Q: What does r2SCAN+U give for FeOF (iron(III) oxyfluoride) (No. 62) (at 600 K)?
A: The phonon frequency below which 50% of the heat is carried for a grain size of 100 nm is 98 1/cm and the phonon frequency below which 90% of the heat is carried for a grain size of 100 nm is 398 1/cm.

Task: estimate the r2SCAN result for FeSbSe (P21/c) (at 600 K).
Answer: phonon frequency below which 50% of the heat is carried for a grain size of 100 nm 83 1/cm and phonon frequency below which 90% of the heat is carried for a grain size of 100 nm 169 1/cm